With hybrid DFT (HSE06), we obtain for BiMn2SbO6 (space group R3) a computed electronic band gap of 0.00 eV.
Calculations on SnSi3O8 (space group R3m) with DFT (PBE) yield a computed electronic band gap of 3.18 eV.
Calculations on ScTaO4 (space group Pc) (at 12 GPa) with vdW-DF-C09 yield a computed electronic band gap of 3.57 eV.
With HSE06@PBE, we obtain for Pb2CaMoO6 (space group Fm-3m) (on the lattice of Ba2CaMoO6) a computed electronic band gap of 3.40 eV.
Calculations on YTaO4 (space group I-4m2) with DFT (PBEsol) yield a computed electronic band gap of 2.51 eV. Experimentally, YTaO4 (phase not stated) has an optical gap of 5.0 eV (luminescence excitation spectrum).
Calculations on Pb5Ge7 (space group P3) with DFT-LDA yield a computed electronic band gap of 0.00 eV.
Calculations on Ru2Ir5Co5 (space group P3m1) (+3% biaxial strain in the (10-10) plane) with DFT (PBEsol) yield a computed electronic band gap of 0.00 eV.
With DFT (PBE), we obtain for WMoCo2Al4 (space group Pmm2) (remark: not the ground state) a computed electronic band gap of 0.00 eV.
With DFT (PBEsol), we obtain for MgSe2O5 (space group C2/c) (-2.4% uniaxial strain along [001]) a computed electronic band gap of 3.24 eV.
Calculations on GeSiO4 (space group Cmmm) with hybrid DFT (HSE06) yield a computed electronic band gap of 4.95 eV.
With PBE+D3(BJ), we obtain for In4Ga4SSe7 (space group Pm) (+2.4% uniaxial strain along [010], other dimensions held) a computed electronic band gap of 0.27 eV.
With DFT (PBE), we obtain for Pb3GeSn2 (space group Imm2) a computed electronic band gap of 0.00 eV.
With HSE06@PBE, we obtain for KBiHf2O6 (space group Amm2) (at 8 GPa) a computed electronic band gap of 5.34 eV.
With DFT (PBEsol), we obtain for SiGe (space group I212121) a computed electronic band gap of 0.34 eV. As measured, Si0.5Ge0.5 (alloy, amorphous) has an optical gap of 1.45 eV (film, hydrogenated a-Si,Ge:H, about 50 at.% Ge, glow discharge, Tauc plot).
Calculations on WMoS3Se (space group P3m1) (+1.5% biaxial strain in the (0001) plane) with GW (G0W0 from PBE) yield a computed electronic band gap of 1.20 eV.
With HSE06@PBE, we obtain for SiSe2 (space group C2) (+2% biaxial strain in the (001) plane, other dimensions held) a computed electronic band gap of 2.22 eV. Measurements on unstrained SiSe2 (phase not stated) find a band gap of 2.4 eV.
With r²SCAN+D3(BJ), we obtain for CaSrSn2O6 (space group Fm-3m) a computed electronic band gap of 2.42 eV.
Calculations on ZnTe (space group P6422) with HSE06@PBE yield a computed electronic band gap of 1.27 eV. When ZnTe (cubic, F-43m) is measured, the band gap is 2.2 eV (298 K).
Calculations on Ge7S3Se4 (space group R3m) (R3m order with 29% unlike pairs) with DFT (r2SCAN) yield a computed electronic band gap of 0.37 eV.
With WC, we obtain for Gd2Co2AlAs (space group P4mm) a computed electronic band gap of 0.00 eV.
Calculations on Ta4WTi2C7 (space group Cm) with DFT (r2SCAN) yield a computed electronic band gap of 0.00 eV.
Calculations on AlInB2Sb4 (space group P-4m2) (-1% biaxial strain in the (110) plane) with DFT (PBE) yield a computed electronic band gap of 0.00 eV.
Calculations on MgZnO2 (space group Cmmm) (+1.6% biaxial strain in the (001) plane) with LDA (VWN) yield a computed electronic band gap of 1.85 eV. In experiments on Mg0.5Zn0.5O (alloy), the band gap is 4.5 eV (film, metastable solid solution).
With DFT-LDA, we obtain for In2PI (space group P-6m2) a computed electronic band gap of 0.58 eV.